Simulation summary

MnGaGe (manganese gallium germanide) (I4/mmm), (001)-oriented surface, 5.7-Å-thick slab by GGA-PBEsol => density of states within about 0.2 eV of the Fermi level 0.768 states/eV per atom, spin polarisation near the Fermi level -39.96 %, largest spin moment on one atom 2.172 μB
Nb, Pd_{Nb}, 1 out of 32 by r²SCAN => density of states within about 0.4 eV of the Fermi level 1.284 states/eV per atom
intermetallic Y3NiCu2Al3 (P-62m), (10-10)-oriented surface, 18.0-Å-thick slab by HSEsol => calculated band gap 0.00 eV
RuBr3 (ruthenium bromide) (P63/mcm), Cu_{i}^×, Ru-rich limit, 24-atom supercell by PET-MAD-S 1.6 (machine-learned potential) (remark: doubtful: it includes the strain energy of another functional's geometry) => formation energy 0.17 eV
intermetallic Ta2VCr (P4/mmm) by r²SCAN => bulk modulus 211 GPa
Nb5Ge2Sb (I4/mcm), neutral H interstitial, 32-atom cell by vdW-DF3-opt2 => density of states within about 0.4 eV of the Fermi level 0.588 states/eV per atom
211 MAX phase Ti2AlC, O_{C}, 1 out of 8 by r²SCAN => lattice constant a 3.047 Å, lattice constant c 13.65 Å, mean distance from the doped site to its 6 nearest neighbours 2.110 Å, change in volume per atom -1.005 %
Ga4AlIn5P4Sb6 (Cm) by r²SCAN => mean distance from Al to its 4 nearest neighbours 2.642 Å, mean distance from In to its 4 nearest neighbours 2.685 Å